1. cubic MnCoNi6 [Fm-3m, no. 225]: DFT (r2SCAN) E_f -0.10 eV per atom
2. Na2S3 [Pnma]: r2SCAN+rVV10 E_f -0.83 eV per atom [experiment: Na2S3 (phase not stated): formation enthalpy = -103.4 kcal/mol (298 K)]
3. PdSn2O6 [P42/mnm]: DFT (r2SCAN) E_f -1.37 eV per atom
4. SrRhAl4Si2 [P4/mmm]: DFT (r2SCAN) E_f -0.38 eV per atom
5. orthorhombic Mg2InPN4 [Pmn2_1, no. 31]: hybrid DFT (HSE06) E_f -0.74 eV per atom
6. LiAg2AsTeS3 [Pmn21]: DFT (r2SCAN) E_f -0.33 eV per atom
7. trigonal TiSnS4 [P-3m1, no. 164]: r2SCAN+rVV10 E_f -0.99 eV per atom
8. orthorhombic Cs2(NO3)Cl [Pnma, no. 62]: r2SCAN+rVV10 E_f -1.46 eV per atom
9. CaHgSe2 [R-3m]: DFT (r2SCAN) E_f -1.13 eV per atom
10. Cu2BeRe6Te3S8 [C2/c]: DFT (r2SCAN) E_f -0.46 eV per atom
11. triclinic KN3H [P1, no. 1]: hybrid DFT (HSE06) E_f -0.13 eV per atom
12. scheelite-type YAsO4 [I41/a]: DFT (r2SCAN) E_f -2.61 eV per atom